When a recoiling As atom in AlAs [F-43m] (bonded to 4 Al, 144-atom cell at 0 K, kicked along [0.75 0.4 1], 54° from pointing at a bonded neighbour, on a line that passes 1.4 Å from the As atom 3.8 Å ahead, one trajectory after a recoil of 17.2 eV) is calculated with RPBE on r2SCAN geometries (remark: not checked against measurements), the energy stored in the relaxed damage is 6.89 eV.